Computed values

SnN2O6 in P21 was studied in r2SCAN+rVV10, where its ρ_calc equals 3.67 g/cm3, its E_hull (compound itself excluded from the hull) equals 45 meV atom⁻¹ and its cohesive energy per atom equals 4.11 eV atom⁻¹. MnScTiO5 in Cmc21 was studied in r2SCAN+U (remark: the magnetic order is undecided), where its net magnetization equals 0.5 μB/atom. Zr2P4O11F6 in P21/m (scheme: MBD-FI, parts: chains) was studied in HSE06+MBD-FI (on r2SCAN+rVV10's structures), where its interchain binding energy (HSE06+MBD-FI) equals 194 meV/Å. Within r2SCAN, ZrMnSi2 in Immm is found to have a net magnetization of 0.0 μB/atom. Within r2SCAN, Ca4MgCdNiS7 in R3m is found to have a highest magnetic moment on any atom of 1.48 μB, a saturation magnetisation μ_0M_s of 0.00 T and a FM stabilisation energy against the most favourable competing order of -10 meV per magnetic atom. Within r2SCAN, InTaF3 in R-3 is found to have a heat of formation of -2.4 eV atom⁻¹. Within r2SCAN+DMFT at 600 K with a fixed double counting, LuYMoFe3 in P63mc (double counting: fixed, bands: r2scan, kelvin: 600) is found to have a smaller of the magnetic-ion shares of the valence and conduction band edge states in DMFT, taken as 0 when no gap exists or a wide band sets it of 0.00 %. ZnFeInO4 in P4122 was studied in r2SCAN+U, where its highest magnetic moment on any atom equals 4.02 μB, its saturation magnetisation μ_0M_s equals 0.00 T and its FM stabilisation energy against the most favourable competing order equals -6 meV per magnetic atom. Within derived from r2SCAN and from the RPA on the volume (on r2SCAN's orbitals), Cs4AgI3 in Im-3m is found to have a contraction due to the RPA correction of 4.1 %. Within r2SCAN+rVV10, AuRuF7 in C2/c is found to have a highest magnetic moment on any atom of 1.52 μB, a saturation magnetisation μ_0M_s of 0.00 T and a FM stabilisation energy against the most favourable competing order of -15 meV per magnetic atom. Fe2Au5As3 in Pm was studied in r2SCAN+rVV10, where its ρ_calc equals 13.67 g/cm3, its E_hull (compound itself excluded from the hull) equals 36 meV atom⁻¹, its cohesive energy per atom equals 3.85 eV atom⁻¹ and its density of states at the Fermi energy equals 0.23 per eV per atom. CsCuCoF6 in C2/c was studied in r2SCAN+U, where its volume per atom equals 15 Å³/atom. K3Sr7V3O12(SO4)3F2 in P3 (start: r²SCAN) was studied in derived from DFT (r2SCAN), where its band gap of the r2SCAN starting point for G0W0 equals 4.62 eV. Within r2SCAN+rVV10, RbMnP in I4/mmm is found to have a heat of formation of -0.6 eV atom⁻¹. Within r2SCAN, hexagonal dimanganese phosphide is found to have a bulk modulus B0 of 111 GPa. Within the RPA on a reaction (on r2SCAN's orbitals, with some energies from r2SCAN), BeMnF6 in Cc (reaction: cathode_Li) (remark: from its rivals and with the correction of another form of a product) is found to have a mean discharge potential against lithium with a lower cut-off of 1.5 V from the random-phase approximation (RPA) of 3.51 V.